Calculated properties

| compound | space group | functional | result |
|---|---|---|---|
| RhZn2 | Cmcm | DFT-r2SCAN | permittivity at 633 nm (ε1) -3.6; permittivity at 633 nm (ε2) 19 |
| NaCuAsO4 | P21/c | DFT-r2SCAN | hole mass (at 6° from a) 16 m_e |
| perovskite CaRhO3 | Pnma | DFT-r2SCAN | formation energy -1.89 eV/atom |
| monoclinic Pb2PuI6 | C2/m | DFT-HSE06 | calculated band gap 0.83 eV |
| orthorhombic Rb3(O2)F2 | Immm | DFT-HSE06 | sizes of the largest moments within atomic spheres (O) 0.31 μB |
| monoclinic Pd2Cu5Au2 | C2/m | DFT-r2SCAN | unscreened plasma energy of free electrons 6.74 eV; least unscreened plasma energy over polarisations 6.46 eV; plasmonic quality −ε1/ε2 at 633 nm 0.69; sunlight absorbed by an opaque piece 29 %; daylight through a 10 nm film 30 %; width of hyperbolic range 0.00 eV |
| NbPd9Ga2 | P4/mmm | DFT-r2SCAN | states at the Fermi level 0.38 per eV per atom |
| monoclinic CsTi3F9 | C2/m | r2SCAN+U | resistivity times mean free path along worst axis 849 ×10⁻¹⁶ Ω m²; spin polarisation of current 100 % |